Crystal & Case & Functional & Remark & EB for H relative to H_i 4.8 Å into GaN (EF at GaN VBM, EB > 0 bound) [eV] \\
\hline
a Ga vacancy with added H near the interface of SiO2 on the polar faces of GaN & 3.3 Å into the GaN from interface 1, the Ga face, (0001), of GaN against SiO2 & DFT (r2SCAN) & one site in one model; the defect moves or rebonds away from this site; not checked against measurements & 1.81 \\